Computed values

r²SCAN gives Rb2Ca2(SO4)3 langbeinite an electron effective mass mn* (density of states) of 0.54 m0, an effective DOS Nc (T = 300 K) of 9.8e+18 cm⁻³, an energy separation to the next conduction band of 1.15 eV, a hole effective mass of 50 m0, a hole DOS effective mass of 24 m0 and an effective density of states for holes at T = 300 K of 2.9e+21 cm⁻³.
r²SCAN gives FeCo3Ir (No. 12) an average Fe Bader charge of 0.45 e, an average Co Bader charge of 0.16 e and an average Ir Bader charge of -0.95 e.
r2SCAN+SOC gives Rb2K2HgP2 (No. 166) a VB spin splitting of 0.00 meV, a valence-band spin-splitting strength αv of 0.00 eV Å, a conduction-electron spin splitting of 0.00 meV and a spin-splitting strength α in the conduction band of 0.00 eV Å.
r2SCAN+SOC predicts that CsTlGeBr4 (No. 107) has a VB spin splitting of 0.00 meV, a conduction-electron spin splitting of 0.00 meV and a spin-splitting strength α in the conduction band of 0.27 eV Å.
HSE gives Ag3SnBr2F6 (No. 12) a magnitude of the largest Ag magnetic moment within atomic spheres of 0.35 μB and a magnitude of the largest Br magnetic moment within atomic spheres of 0.14 μB.
r2SCAN+rVV10 predicts that C26H32B2N2P2 (No. 2) has an electron effective mass me* at 25° to [1−10] of 2.6 m0, an electron effective mass me* at 10° to [110] of 4.6 m0 and a me* at 13° from the ab-plane normal of 6.6 m0.
r²SCAN gives Mn3Sn2Ge (No. 191) a number of electrons in occupied 3d states per Mn atom of 5.8, a manganese 3d band centre (filled states only, Fermi level at zero) of -2.19 eV, a number of electrons in occupied 5s states per Sn atom of 1.4, a tin 5s band centre (filled states only, Fermi level at zero) of -7.96 eV, a number of electrons in occupied 5p states per Sn atom of 2.9 and a tin 5p band centre (filled states only, Fermi level at zero) of -3.52 eV.
r²SCAN gives Hf3MnNi12 (No. 123) a cell volume per atom of 12 Å³/atom.
r²SCAN predicts that Ba6IrPd2 (No. 58) has a number of electrons in occupied 5p states per Ba atom of 6.0, a barium 5p band centre (filled states only, Fermi level at zero) of -13.97 eV, a number of electrons in occupied 5d states per Ir atom of 8.9, an iridium 5d band centre (filled states only, Fermi level at zero) of -1.73 eV, a number of electrons in occupied 4d states per Pd atom of 9.7 and a palladium 4d band centre (filled states only, Fermi level at zero) of -2.63 eV.
r²SCAN predicts that Ag2UW2O10 (No. 62) has a nearest-neighbour bond length d(W–O) of 1.74 Å, a nearest-neighbour bond length d(U–O) of 1.80 Å and a nearest-neighbour bond length d(Ag–O) of 2.35 Å.
r²SCAN predicts that tetragonal Nb3Si has an electronic DOS at the Fermi energy of 0.60 per eV per atom.
r²SCAN gives NaCaLuH6 (No. 174) an energy separation between the two highest valence bands of 0.18 eV.
r²SCAN gives Y3As2Se (P-3m1) a nearest-neighbour bond length d(Y–As) of 2.83 Å and a nearest-neighbour bond length d(Y–Se) of 2.97 Å.
r²SCAN gives Zr2Co2Si (No. 15) a nearest-neighbour bond length d(Co–Si) of 2.31 Å and a nearest-neighbour bond length d(Zr–Co) of 2.68 Å.
r²SCAN gives HfTi2Fe9 (No. 166) a cell volume per atom of 13 Å³/atom.
r2SCAN+SOC gives ZrHSeCl (No. 160) a VB spin splitting of 190 meV and a conduction-electron spin splitting of 46 meV.
r2SCAN+U+rVV10 predicts that Fe(OH)Br (No. 12) has an effective hole mass along a direction tilted 18° from the c axis of 12 m0, a hole effective mass at 18° from the normal to the bc plane of 14 m0 and a hole mass along the b-axis of 27 m0.
r2SCAN+U predicts that V2O3F3 (No. 1) has a [10−1] hole mass of 1.8 m0.
r²SCAN predicts that Mg5In2Sn (Immm) has a ρλ along the worst axis of 11.1 ×10⁻¹⁶ Ω m².
r²SCAN gives Y4Pd15In (No. 123) a ρλ along the worst axis of 27.7 ×10⁻¹⁶ Ω m².
r²SCAN gives Hf5Si4 (No. 193) a Hf 5d partial density of states at the Fermi level per eV per Hf atom of 0.50 and a Si 3p partial density of states at the Fermi level per eV per Si atom of 0.12.
r²SCAN gives YTi2Si4 (Immm) a formation energy per atom of -0.6 eV atom⁻¹.
r²SCAN gives Ag2VO2(AsO4) (No. 2) a mh* at 17° from [01−1] of 3.6 m0, a mh* at 16° from [101] of 4.3 m0 and a mh* at 7° from [1−1−1] of 14 m0.
r2SCAN+U gives Bi2Fe2Ga2O9 (Pbam) a formation energy per atom of -1.8 eV atom⁻¹.